- ThCu2Si2 [I4/mmm], (100) facet, film 8.2 angstroms in thickness: DFT (LDA) work function 4.28 eV
- KNaAu2 [P4/mmm], (110) surface, 8.0 Å film: DFT-PBE work function 3.21 eV
- L11 NiCu, (10-10) facet, film 5.0 angstroms in thickness: DFT-PBEsol work function 4.85 eV
- Al2SbP [R3m], (11-20) surface, 6.2 Å film: DFT-PBE work function 4.94 eV
- NbWMo [Fmm2], (010) facet, film 9.0 angstroms in thickness: DFT-PBE work function 4.72 eV
- PbSnNF [Pmm2], 2D form, layer count 3: DFT (LDA) (remark: doubtful) work function 5.20 eV
- ReSTe [F-43m], (001) surface, 15.0 Å film: DFT (LDA) work function 4.94 eV
- MoSi2-type CuZr2, (110) facet, film 4.5 angstroms in thickness: MS2 work function 3.96 eV
- CoAl6 [C2/m], (100) facet, film 4.3 angstroms in thickness: DFT-PBE work function 4.26 eV
- Hg2AsI [R3m], sheet, 1 layer: PBE+D3(BJ) (remark: doubtful) work function 3.89 eV
- Al2SeS, V_Al× (next to 1 Al and 3 Se) in a sheet, 36 atoms per supercell: DFT-PBEsol (remark: doubtful) work function 5.71 eV
- Mn3Ge [P63/mmc], (0001) surface, 6.3 Å film: DFT-PBE work function 4.51 eV
- L12 Au3Cu, (111) facet, film 6.9 angstroms in thickness: DFT-r2SCAN work function 5.14 eV
- Cu2As [P4/nmm], (001) facet, film 5.9 angstroms in thickness: DFT (LDA) work function 5.27 eV
- ZnSiSb2 [R3m], (11-20) facet, film 8.5 angstroms in thickness: DFT-PBEsol work function 4.59 eV
- HfZr, film, in (11-20) orientation,, ~8 Å thick, outermost Hf replaced by Mg: DFT-r2SCAN work function 3.31 eV
- HfTiS4 [Pc], (010) facet, film 6.0 angstroms in thickness: DFT-PBE work function 5.60 eV
- Ni2GeSi [P2_1/m], (010) facet, film 5.1 angstroms in thickness: DFT (LDA) work function 4.79 eV
- hafnium diboride, film, in (11-20) orientation,, ~8 Å thick, outermost Hf replaced by Lu: rev-vdW-DF2 work function 3.45 eV
- Nb2MnSi6 [C222], (001) facet, film 6.5 angstroms in thickness: DFT-PBE work function 3.82 eV
- bcc tungsten, (111) facet, film 5.5 angstroms in thickness: DFT-PBE work function 4.19 eV [expt.: work function = 4.39 eV (single crystal, (111) face, Nichols data set)]
- boron phosphide, film, in (10-10) orientation,, ~8 Å thick, outermost B replaced by In: DFT-PBEsol work function 4.27 eV
- khatyrkite (Al2Cu), (100) facet, film 5.9 angstroms in thickness: PW91 work function 4.52 eV
- Li2AgAl [F-43m], (110) surface, 6.6 Å film: DFT-PBEsol work function 3.78 eV